DFT results

Al1 La3 Zn2 (space group P-3m1) by r2SCAN (remark: metallic, and in good metals electrons carry most of the heat) => K/μ 1.82, compressional wave velocity 3.77 km/s, transverse acoustic velocity 2.12 km/s, mean sound speed 2.36 km/s, θD 234 K, minimum lattice thermal conductivity 0.50 W m⁻¹ K⁻¹
P2 Se6 Sr2 (space group P21/c) by r2SCAN+rVV10 => elastic constant C11 46.8 GPa, elastic constant C12 24.4 GPa, elastic constant C13 25.4 GPa, elastic constant C22 45.9 GPa, elastic constant C23 27.2 GPa, elastic constant C33 52.5 GPa
Ba1 Sr2 (space group Cmcm) by r2SCAN => minimum barium–strontium bond distance d_min 4.37 Å
Mg2NiPdAs2 (space group Ibam) by r2SCAN => resistivity–mean free path product along the worst axis 36.3 ×10⁻¹⁶ Ω m²
Zr2Se2BrCl (space group Pmm2) by HSE06 => calculated band gap Eg 0.00 eV
Al1 F4 H1 Rb2 (space group P4/mmm) by r2SCAN => number of electrons in occupied 4p states per Rb atom 6.0, rubidium 4p band centre (filled states only, valence band top at zero) -8.52 eV, number of electrons in occupied 3p states per Al atom 0.8, aluminum 3p band centre (filled states only, valence band top at zero) -3.34 eV, number of electrons in occupied 1s states per H atom 1.3, hydrogen 1s band centre (filled states only, valence band top at zero) -1.00 eV
Cu1 Ni8 Zr3 (space group R3m) by r2SCAN => first-neighbor distance r(Ni–Ni) 2.37 Å, minimum zirconium–nickel bond distance d_min 2.68 Å, minimum nickel–copper bond distance d_min 2.71 Å
Ag1 F1 O2 (space group Cmcm) by HSE06 => calculated band gap Eg 2.31 eV
Ti5Ge2Sb (space group I4/mcm) by r2SCAN => color coordinate L* 75, a* 1, colour coordinate b* 3, metric chroma C*ab 3
Ca2Au2BiSb (space group Pm) by r2SCAN+rVV10 => resistivity–mean free path product along the worst axis 348 ×10⁻¹⁶ Ω m²
CaNiRuGe2 (space group I-4m2) by r2SCAN => N(EF) 0.32 per eV per atom
Al4 Ga5 Zn2 (space group P-1) by r2SCAN => B0 72 GPa